(010) monoclinic CaPtSi surface (P21/c, no. 14), top layer Pt, then CaSi by r2SCAN → surface energy σ 1.14 J/m²
(01-12) rhombohedral ZrNb3C4 surface (R-3m, no. 166), top layer a half layer of ZrNb, then 2 C by r2SCAN → surface energy σ 2.77 J/m²
(100) monoclinic Ga2Ti7O6 surface (C2/m, no. 12), top layer O, then Ti by r2SCAN → surface energy σ 1.78 J/m²
(20-1) 1T'-TaTe2 surface (C2/m, no. 12), top layer Te, then Te and Te by r2SCAN+rVV10 → surface energy σ 0.22 J/m²
(001) orthorhombic Sc4C2As surface (Cmcm, no. 63), top layer a half layer of ScAs, then Sc by r2SCAN → surface energy σ 1.45 J/m²
Fe3Ge (Pm-3m), (110) surface, ending in half a plane of Fe over FeGe by r2SCAN → surface energy σ 2.06 J/m²
(01-15) rhombohedral CaAg2(CO3)2 surface (R-3, no. 148), top layer O, then O and O by r2SCAN → surface energy σ 0.36 J/m²
(111) monoclinic SrSe2F10 surface (C2/c, no. 15), top layer F, then a half layer of F, F (out of SeF2), a half layer of F, a half layer of F, SeF (out of SeF2), a half layer of F, Se and Sr by r2SCAN+rVV10 → surface energy σ 0.31 J/m²
(013) orthorhombic MnMoTeO6 surface (P21212, no. 18), top layer a half layer of O, then a half layer of Te, O (out of MnO2), a half layer of O, Mo, a half layer of O, a half layer of O, a half layer of O, MnO (out of MnO2), a half layer of Te, MnO2, a half layer of O and Mo by r2SCAN+U+rVV10 → surface energy σ 0.57 J/m²
(110) tetragonal NiSb2O4 surface (P42/mbc, no. 135), top layer O, then Sb and O by r2SCAN+U → surface energy σ 0.35 J/m²
(001) monoclinic BaGe2F6 surface (C2/c, no. 15), top layer F, then F and F by r2SCAN → surface energy σ 0.21 J/m²
(100) orthorhombic La3Ni surface (Pnma, no. 62), top layer 2 La, then Ni by r2SCAN → surface energy σ 0.90 J/m²
(100) orthorhombic LiYbAs surface (Pnma, no. 62), top layer Yb, then Li by r2SCAN → surface energy σ 0.91 J/m²
(10-11) rhombohedral Hf4C3N surface (R-3m, no. 166), top layer a half layer of N, then Hf by r2SCAN → surface energy σ 4.02 J/m²
(101) tetragonal CaAg4 surface (I4/m, no. 87), top layer a half layer of Ca, then Ag by r2SCAN → surface energy σ 0.95 J/m²
Y6S5 (C2/m), (10-1) surface, ending in Y6S5 over Y6S5 by r2SCAN → surface energy σ 0.72 J/m²
(100) monoclinic Ba2Ag(PO4)2 surface (C2/m, no. 12), top layer a half layer of Ag, then O by r2SCAN → surface energy σ 0.60 J/m²
(010) monoclinic Ni3Se4O10Cl2 surface (C2/m, no. 12), top layer a half layer of NiCl2, then 3 O by r2SCAN+U → surface energy σ 0.38 J/m²
(110) tetragonal C24H20BNa surface (I-42m, no. 121), top layer H, then C by r2SCAN+rVV10 → surface energy σ 0.09 J/m²
Cs3W2Cl9 (P63/mmc), (10-11) surface, ending in Cl over Cs by r2SCAN+U+rVV10 → surface energy σ 0.25 J/m²
(0001) hexagonal SrPtAs surface (P63/mmc, no. 194), top layer a half layer of Sr, then PtAs by r2SCAN → surface energy σ 1.13 J/m²
Rh2CoSn (I4/mmm), (112) surface, ending in Rh2CoSn over Rh2CoSn by r2SCAN → surface energy σ 1.53 J/m²
C5H9Cl5MoNO2 (P21), (001) surface, ending in Cl (out of HCl) over H (out of HCl) and C by r2SCAN+rVV10 → surface energy σ 0.12 J/m²
(51-1) monoclinic Fe8Al2Si surface (C2/m, no. 12), top layer Fe8Al2Si, then Fe8Al2Si by r2SCAN → surface energy σ 2.08 J/m²